Formula	Case	Functional	Remark	²H NMR quadrupolar coupling parameter C_Q [MHz]	Quadrupolar asymmetry parameter ηQ
amorphous InGaZnO4 of low density (4.75 g/cm³)	H atom (neighbours Ga at 1.68 Å (which has 4 O), Zn at 1.83 Å (3 O); nearest O at 2.55 and 2.59 Å) at interstitial H (charge -1; as H on metal; nearest metals Ga at 1.7 Å, Zn at 1.8 Å, Ga at 3.1 Å, In at 3.4 Å and In at 3.5 Å)	DFT (r2SCAN)	such values missed their lab check, which had only other elements; a learned potential made the glass; usually not the lowest form at this charge	0.060	0.27